formula & symmetry & system & method & ΔE$_{sub}$ [eV] \\
\hline
triclinic potassium orthostannate & P$\bar{1}$ & Sr$_\text{K}$ (site 4 of 4), 1 in every 16 substituted & HSE06 & -0.70 \\